Task: estimate the HSE06 result for As2 Ca3 N2 Sr1 Zn2 (Pm).
Answer: calculated lowest direct bandgap 1.619 eV and median ħω of optical transitions 4.913 eV